gas-phase conversion of Ti(N(CH3)2)4 to Ti(N(CH3)2)3(SiHCl2) by SiH2Cl2 with elimination of HN(CH3)2 by ωB97X-D3(BJ) -> d(Ti-N) for the reacting bond of reactant 1 1.90 Å, Mayer's bond order for the reacting titanium-nitrogen bond in the first-listed reactant 0.96, Hirshfeld charge of Ti in the first reactant 0.51 e, length of the reacting H–Si bond in the second reactant 1.47 Å, Mayer bond order (MBO) of the reactive H–Si bond in the second reactant 0.94
first transition state in the aqueous cleavage of the Ti-N bond of Ti(NH2)3-NHTi(NH2)3 (a cluster model of a nitrogen-rich nitride of Ti) by HO2⁻ (keeping its O-O bond), 3 further explicit waters, etchant at 1 mol/L, a path on which the metal first binds the new group; at this point: Ti-O forms and H transfer by B3LYP-D4/C-PCM -> distance between the central Ti and the leaving N 2.142 Å, abs(ν_imag) 680 cm⁻¹